Formula & Symmetry & Method & Result & measured \\
\hline
RbAu3Te2 & P-3m1 & HSE & calculated direct gap Eg^dir 2.52 eV & - \\
BaMgN2H2 & I4/mcm & HSE & calculated direct gap Eg^dir 3.10 eV; volumetric mass density 4.46 g/cm3; energy above the convex hull of competing phases 63 meV/atom & - \\
ReBe2KN4 & P3, #143 & HSE & calculated direct gap Eg^dir 3.53 eV & - \\
LaSrF5 & P4/mmm, #123 & HSE & calculated direct gap Eg^dir 7.80 eV & - \\
CuAu-I ordered InGaAs2 & P-4m2 & HSE & calculated direct gap Eg^dir 0.71 eV & Ga0.5In0.5As (alloy, F-43m): band gap = 0.72 eV (polycrystal, 300 K, direct, n = 5e16 to 2.5e18 cm-3, photoconductivity) \\
Fe3(H2PO4)(PO4)(OH)5·H2O & Cm, #8 & r2SCAN+U+rVV10 & calculated direct gap Eg^dir 2.55 eV & - \\
Bi2AlO4Br & P4/nbm & r2SCAN+rVV10 & calculated direct gap Eg^dir 2.82 eV & - \\
OsLuPb2O6 & P2_1/c, #14 & r²SCAN & calculated direct gap Eg^dir 1.07 eV & - \\